Simulation summary

According to r2SCAN on HSE06 geometries, Pd on C's site in C (Fd-3m) (charge -2, spin 1, about C3v symmetry, nucleus: C with 3 C at 1.47 to 1.49 Å and 1 Pd at 1.88 Å, 1.88 Å from the atom with the most spin, mean of 3 alike) (remark: in a test radical the isotropic part was over 25% off the all-electron value) has a carbon-13 contact hyperfine coupling of 23.5 MHz and an anisotropic ¹³C HFC A_aniso (A∥ = A_iso + 2A_aniso) of 16.6 MHz. According to DD-PBE0 on HSE06 geometries, a defect pair of substitutional Mg on the Si site and substitutional Mg on the Si site in 4H-SiC (4H polytype, charge +1, spin 5/2, on the hexagonal site of Si and the quasi-cubic site of Si, about Cs symmetry, nucleus: C with 2 Si at 1.81 to 1.82 Å and 2 Mg at 2.06 to 2.08 Å, with the most spin) has a carbon-13 contact hyperfine coupling of 7.07 MHz, an anisotropic ¹³C HFC A_aniso (A∥ = A_iso + 2A_aniso) of 9.51 MHz and an atomic spin population (Voronoi partitioning) of 0.645 electrons.